Computed values

[r2SCAN] C₂GeSiV₄ [P6̄m2]: ħω_p = 3.73 eV, v_F,rms = 3.25 ×10⁵ m/s, ρ·λ = 13.4 ×10⁻¹⁶ Ω m², ħω_p,min = 3.45 eV, largest intraband plasma frequency = 3.86 eV, product of bulk resistivity and mean free path (ρ_0λ) along the optimal axis = 12.8 ×10⁻¹⁶ Ω m²
[r2SCAN] CaGa₂LaPd₄ [P6̄m2]: ħω_p = 5.12 eV, v_F,rms = 6.59 ×10⁵ m/s, ρ·λ = 13.0 ×10⁻¹⁶ Ω m², ħω_p,min = 4.23 eV, largest intraband plasma frequency = 5.51 eV, product of bulk resistivity and mean free path (ρ_0λ) along the optimal axis = 11.3 ×10⁻¹⁶ Ω m²
[r2SCAN] CuScTi [P4/nmm]: ħω_p = 3.77 eV, v_F,rms = 2.96 ×10⁵ m/s, ρ·λ = 11.0 ×10⁻¹⁶ Ω m², ħω_p,min = 2.71 eV, largest intraband plasma frequency = 4.20 eV, product of bulk resistivity and mean free path (ρ_0λ) along the optimal axis = 8.89 ×10⁻¹⁶ Ω m²
[r2SCAN] Au₆Zn₅ [Immm]: ħω_p = 7.71 eV, v_F,rms = 12.1 ×10⁵ m/s, ρ·λ = 10.4 ×10⁻¹⁶ Ω m², ħω_p,min = 7.15 eV, largest intraband plasma frequency = 8.16 eV, product of bulk resistivity and mean free path (ρ_0λ) along the optimal axis = 9.30 ×10⁻¹⁶ Ω m²
[r²SCAN+rVV10] BiLa₄STe₂ [P2/m]: ħω_p = 2.72 eV, v_F,rms = 4.30 ×10⁵ m/s, ρ·λ = 30.3 ×10⁻¹⁶ Ω m², ħω_p,min = 2.36 eV, largest intraband plasma frequency = 2.91 eV, product of bulk resistivity and mean free path (ρ_0λ) along the optimal axis = 26.5 ×10⁻¹⁶ Ω m²
[r2SCAN] Al₆Fe₆Mg [Immm]: ħω_p = 2.77 eV, v_F,rms = 3.70 ×10⁵ m/s, ρ·λ = 25.4 ×10⁻¹⁶ Ω m², ħω_p,min = 2.11 eV, largest intraband plasma frequency = 3.74 eV, product of bulk resistivity and mean free path (ρ_0λ) along the optimal axis = 16.2 ×10⁻¹⁶ Ω m²
[r2SCAN] Al₂Au₈Ge [C2/m]: ħω_p = 5.29 eV, v_F,rms = 8.52 ×10⁵ m/s, ρ·λ = 16.0 ×10⁻¹⁶ Ω m², ħω_p,min = 4.93 eV, largest intraband plasma frequency = 5.71 eV, product of bulk resistivity and mean free path (ρ_0λ) along the optimal axis = 14.2 ×10⁻¹⁶ Ω m²
[r2SCAN] LaSnZr [I4/mmm]: ħω_p = 2.57 eV, v_F,rms = 4.16 ×10⁵ m/s, ρ·λ = 32.8 ×10⁻¹⁶ Ω m², ħω_p,min = 1.49 eV, largest intraband plasma frequency = 2.97 eV, product of bulk resistivity and mean free path (ρ_0λ) along the optimal axis = 24.6 ×10⁻¹⁶ Ω m²
[r2SCAN] Pd₄RhTi₅ [P4/mmm]: ħω_p = 4.09 eV, v_F,rms = 3.30 ×10⁵ m/s, ρ·λ = 10.3 ×10⁻¹⁶ Ω m², ħω_p,min = 3.64 eV, largest intraband plasma frequency = 4.29 eV, product of bulk resistivity and mean free path (ρ_0λ) along the optimal axis = 9.23 ×10⁻¹⁶ Ω m²
[r2SCAN] NaEuP2S6 [P-1]: ħω_p = 0.55 eV, v_F,rms = 0.66 ×10⁵ m/s, ρ·λ = 127 ×10⁻¹⁶ Ω m², ħω_p,min = 0.35 eV, largest intraband plasma frequency = 0.74 eV, product of bulk resistivity and mean free path (ρ_0λ) along the optimal axis = 78.3 ×10⁻¹⁶ Ω m²
[r2SCAN] Al₅Ir₃La₂ [Ibam]: ħω_p = 2.39 eV, v_F,rms = 2.78 ×10⁵ m/s, ρ·λ = 26.2 ×10⁻¹⁶ Ω m², ħω_p,min = 2.08 eV, largest intraband plasma frequency = 2.63 eV, product of bulk resistivity and mean free path (ρ_0λ) along the optimal axis = 21.9 ×10⁻¹⁶ Ω m²
[r2SCAN] Al₂Fe₃La [P6/mmm]: ħω_p = 2.61 eV, v_F,rms = 3.09 ×10⁵ m/s, ρ·λ = 23.2 ×10⁻¹⁶ Ω m², ħω_p,min = 2.43 eV, largest intraband plasma frequency = 2.70 eV, product of bulk resistivity and mean free path (ρ_0λ) along the optimal axis = 22.1 ×10⁻¹⁶ Ω m²